Calculated properties

1. Zr3Zn3N (Fd-3m): r²SCAN mean imaginary relative permittivity ε″ due to interband transitions in the 800–2500 nm range 40.4, mean absorption cross section per unit volume of a small sphere in water at wavelengths from 700 to 1350 nm 5.8 μm² per μm³, mean absorption cross section per unit volume of a small sphere in water at wavelengths from 400 to 700 nm 16.1 μm² per μm³
2. NiV₁₁O₁₈ (P1): r²SCAN mean imaginary relative permittivity ε″ due to interband transitions in the 800–2500 nm range 13.4, mean absorption cross section per unit volume of a small sphere in water at wavelengths from 700 to 1350 nm 15.5 μm² per μm³, mean absorption cross section per unit volume of a small sphere in water at wavelengths from 400 to 700 nm 10.2 μm² per μm³
3. B27 TiSi: r²SCAN mean imaginary relative permittivity ε″ due to interband transitions in the 800–2500 nm range 39.9, mean absorption cross section per unit volume of a small sphere in water at wavelengths from 700 to 1350 nm 5.2 μm² per μm³, mean absorption cross section per unit volume of a small sphere in water at wavelengths from 400 to 700 nm 15.4 μm² per μm³
4. Rh2MnPb (Fm-3m): r²SCAN mean imaginary relative permittivity ε″ due to interband transitions in the 800–2500 nm range 20.6, mean absorption cross section per unit volume of a small sphere in water at wavelengths from 700 to 1350 nm 6.9 μm² per μm³, mean absorption cross section per unit volume of a small sphere in water at wavelengths from 400 to 700 nm 14.9 μm² per μm³
5. LaCoGe₃ (I4mm): r2SCAN+rVV10 mean imaginary relative permittivity ε″ due to interband transitions in the 800–2500 nm range 32.1, mean absorption cross section per unit volume of a small sphere in water at wavelengths from 700 to 1350 nm 3.7 μm² per μm³, mean absorption cross section per unit volume of a small sphere in water at wavelengths from 400 to 700 nm 12.3 μm² per μm³
6. Sc₂Zr (C2/m): r²SCAN mean imaginary relative permittivity ε″ due to interband transitions in the 800–2500 nm range 34.1, mean absorption cross section per unit volume of a small sphere in water at wavelengths from 700 to 1350 nm 5.0 μm² per μm³, mean absorption cross section per unit volume of a small sphere in water at wavelengths from 400 to 700 nm 14.8 μm² per μm³
7. CrPd₂Cu (P4/mmm): r²SCAN mean imaginary relative permittivity ε″ due to interband transitions in the 800–2500 nm range 35.7, mean absorption cross section per unit volume of a small sphere in water at wavelengths from 700 to 1350 nm 5.2 μm² per μm³, mean absorption cross section per unit volume of a small sphere in water at wavelengths from 400 to 700 nm 18.7 μm² per μm³
8. Sc₃SbSe₂ (P3̄m1): r²SCAN mean imaginary relative permittivity ε″ due to interband transitions in the 800–2500 nm range 13.8, mean absorption cross section per unit volume of a small sphere in water at wavelengths from 700 to 1350 nm 13.8 μm² per μm³, mean absorption cross section per unit volume of a small sphere in water at wavelengths from 400 to 700 nm 20.5 μm² per μm³
9. LaFe₂Ge₂ (I4/mmm): r²SCAN mean imaginary relative permittivity ε″ due to interband transitions in the 800–2500 nm range 26.4, mean absorption cross section per unit volume of a small sphere in water at wavelengths from 700 to 1350 nm 6.1 μm² per μm³, mean absorption cross section per unit volume of a small sphere in water at wavelengths from 400 to 700 nm 16.1 μm² per μm³
10. Sc₆FeSb₂ (P6̄2m): r²SCAN mean imaginary relative permittivity ε″ due to interband transitions in the 800–2500 nm range 29.1, mean absorption cross section per unit volume of a small sphere in water at wavelengths from 700 to 1350 nm 6.3 μm² per μm³, mean absorption cross section per unit volume of a small sphere in water at wavelengths from 400 to 700 nm 16.7 μm² per μm³
11. Zr5Si4 (P41212): r²SCAN mean imaginary relative permittivity ε″ due to interband transitions in the 800–2500 nm range 30.3, mean absorption cross section per unit volume of a small sphere in water at wavelengths from 700 to 1350 nm 5.7 μm² per μm³, mean absorption cross section per unit volume of a small sphere in water at wavelengths from 400 to 700 nm 13.6 μm² per μm³
12. HfMnGe (P6̄2m): r²SCAN mean imaginary relative permittivity ε″ due to interband transitions in the 800–2500 nm range 27.1, mean absorption cross section per unit volume of a small sphere in water at wavelengths from 700 to 1350 nm 4.7 μm² per μm³, mean absorption cross section per unit volume of a small sphere in water at wavelengths from 400 to 700 nm 14.3 μm² per μm³
13. Hf₅Ge₂Sb₂ (Cmce): r²SCAN mean imaginary relative permittivity ε″ due to interband transitions in the 800–2500 nm range 39.0, mean absorption cross section per unit volume of a small sphere in water at wavelengths from 700 to 1350 nm 5.8 μm² per μm³, mean absorption cross section per unit volume of a small sphere in water at wavelengths from 400 to 700 nm 14.8 μm² per μm³
14. YAgAl2 (R-3m): r²SCAN mean imaginary relative permittivity ε″ due to interband transitions in the 800–2500 nm range 32.6, mean absorption cross section per unit volume of a small sphere in water at wavelengths from 700 to 1350 nm 6.4 μm² per μm³, mean absorption cross section per unit volume of a small sphere in water at wavelengths from 400 to 700 nm 14.1 μm² per μm³
15. LaPd₆Sn₄ (P6̄m2): r²SCAN mean imaginary relative permittivity ε″ due to interband transitions in the 800–2500 nm range 40.3, mean absorption cross section per unit volume of a small sphere in water at wavelengths from 700 to 1350 nm 6.5 μm² per μm³, mean absorption cross section per unit volume of a small sphere in water at wavelengths from 400 to 700 nm 19.7 μm² per μm³
16. PrSn₂ (Cmmm): r²SCAN mean imaginary relative permittivity ε″ due to interband transitions in the 800–2500 nm range 44.5, mean absorption cross section per unit volume of a small sphere in water at wavelengths from 700 to 1350 nm 4.8 μm² per μm³, mean absorption cross section per unit volume of a small sphere in water at wavelengths from 400 to 700 nm 14.6 μm² per μm³
17. CaCu₂ (Fd3̄m): r²SCAN mean imaginary relative permittivity ε″ due to interband transitions in the 800–2500 nm range 43.5, mean absorption cross section per unit volume of a small sphere in water at wavelengths from 700 to 1350 nm 3.1 μm² per μm³, mean absorption cross section per unit volume of a small sphere in water at wavelengths from 400 to 700 nm 35.4 μm² per μm³
18. Hf₃N (R3̄c): r²SCAN mean imaginary relative permittivity ε″ due to interband transitions in the 800–2500 nm range 24.0, mean absorption cross section per unit volume of a small sphere in water at wavelengths from 700 to 1350 nm 4.9 μm² per μm³, mean absorption cross section per unit volume of a small sphere in water at wavelengths from 400 to 700 nm 15.1 μm² per μm³
19. ZrTa3N6 (P21/m): r²SCAN mean imaginary relative permittivity ε″ due to interband transitions in the 800–2500 nm range 9.5, mean absorption cross section per unit volume of a small sphere in water at wavelengths from 700 to 1350 nm 6.0 μm² per μm³, mean absorption cross section per unit volume of a small sphere in water at wavelengths from 400 to 700 nm 6.3 μm² per μm³
20. Mg₂RhGe (P6₃/mmc): r²SCAN mean imaginary relative permittivity ε″ due to interband transitions in the 800–2500 nm range 17.7, mean absorption cross section per unit volume of a small sphere in water at wavelengths from 700 to 1350 nm 4.4 μm² per μm³, mean absorption cross section per unit volume of a small sphere in water at wavelengths from 400 to 700 nm 21.9 μm² per μm³
21. Zr₂RhCu (P2₁/m): r²SCAN mean imaginary relative permittivity ε″ due to interband transitions in the 800–2500 nm range 44.0, mean absorption cross section per unit volume of a small sphere in water at wavelengths from 700 to 1350 nm 4.8 μm² per μm³, mean absorption cross section per unit volume of a small sphere in water at wavelengths from 400 to 700 nm 14.5 μm² per μm³
22. Zr4N5 (C2/m): r²SCAN mean imaginary relative permittivity ε″ due to interband transitions in the 800–2500 nm range 10.7, mean absorption cross section per unit volume of a small sphere in water at wavelengths from 700 to 1350 nm 11.3 μm² per μm³, mean absorption cross section per unit volume of a small sphere in water at wavelengths from 400 to 700 nm 7.8 μm² per μm³
23. Ag₇Sn (P6̄m2): r2SCAN+rVV10 mean imaginary relative permittivity ε″ due to interband transitions in the 800–2500 nm range 62.0, mean absorption cross section per unit volume of a small sphere in water at wavelengths from 700 to 1350 nm 2.1 μm² per μm³, mean absorption cross section per unit volume of a small sphere in water at wavelengths from 400 to 700 nm 18.4 μm² per μm³
24. Pd₃Te (I4̄): r²SCAN mean imaginary relative permittivity ε″ due to interband transitions in the 800–2500 nm range 47.8, mean absorption cross section per unit volume of a small sphere in water at wavelengths from 700 to 1350 nm 5.3 μm² per μm³, mean absorption cross section per unit volume of a small sphere in water at wavelengths from 400 to 700 nm 18.1 μm² per μm³
25. GaTi3N2 (P63/mmc): r²SCAN mean imaginary relative permittivity ε″ due to interband transitions in the 800–2500 nm range 46.1, mean absorption cross section per unit volume of a small sphere in water at wavelengths from 700 to 1350 nm 3.4 μm² per μm³, mean absorption cross section per unit volume of a small sphere in water at wavelengths from 400 to 700 nm 18.2 μm² per μm³
26. La₃AlC₃ (Pmma): r²SCAN mean imaginary relative permittivity ε″ due to interband transitions in the 800–2500 nm range 18.3, mean absorption cross section per unit volume of a small sphere in water at wavelengths from 700 to 1350 nm 7.6 μm² per μm³, mean absorption cross section per unit volume of a small sphere in water at wavelengths from 400 to 700 nm 23.0 μm² per μm³
27. BaPd₂In₃ (Cmcm): r²SCAN mean imaginary relative permittivity ε″ due to interband transitions in the 800–2500 nm range 31.8, mean absorption cross section per unit volume of a small sphere in water at wavelengths from 700 to 1350 nm 6.6 μm² per μm³, mean absorption cross section per unit volume of a small sphere in water at wavelengths from 400 to 700 nm 21.4 μm² per μm³
28. Sr3YIr8 (R3m): r²SCAN mean imaginary relative permittivity ε″ due to interband transitions in the 800–2500 nm range 52.8, mean absorption cross section per unit volume of a small sphere in water at wavelengths from 700 to 1350 nm 2.4 μm² per μm³, mean absorption cross section per unit volume of a small sphere in water at wavelengths from 400 to 700 nm 13.1 μm² per μm³
29. Li₃Ni₄TiO₈ (C2/m): r²SCAN mean imaginary relative permittivity ε″ due to interband transitions in the 800–2500 nm range 2.4, mean absorption cross section per unit volume of a small sphere in water at wavelengths from 700 to 1350 nm 3.7 μm² per μm³, mean absorption cross section per unit volume of a small sphere in water at wavelengths from 400 to 700 nm 3.9 μm² per μm³
30. Ti₆Re₅Sn (Immm): r²SCAN mean imaginary relative permittivity ε″ due to interband transitions in the 800–2500 nm range 40.0, mean absorption cross section per unit volume of a small sphere in water at wavelengths from 700 to 1350 nm 4.1 μm² per μm³, mean absorption cross section per unit volume of a small sphere in water at wavelengths from 400 to 700 nm 8.8 μm² per μm³
31. Zr2TaTe6 (C2/m): r²SCAN mean imaginary relative permittivity ε″ due to interband transitions in the 800–2500 nm range 14.8, mean absorption cross section per unit volume of a small sphere in water at wavelengths from 700 to 1350 nm 7.5 μm² per μm³, mean absorption cross section per unit volume of a small sphere in water at wavelengths from 400 to 700 nm 17.3 μm² per μm³
32. CaMgAl (Imma): r²SCAN mean imaginary relative permittivity ε″ due to interband transitions in the 800–2500 nm range 34.3, mean absorption cross section per unit volume of a small sphere in water at wavelengths from 700 to 1350 nm 4.5 μm² per μm³, mean absorption cross section per unit volume of a small sphere in water at wavelengths from 400 to 700 nm 22.5 μm² per μm³